PBEsol run on BiO2 (P42/mnm), started as Imma finished: energy of formation = -0.97 eV/atom
PBEsol run on monoclinic GeSiO₄ (P2₁, no. 4), under an applied pressure of 8 GPa (remark: doubtful) finished: hole mass (harmonic mean over directions) = 3.793 m_e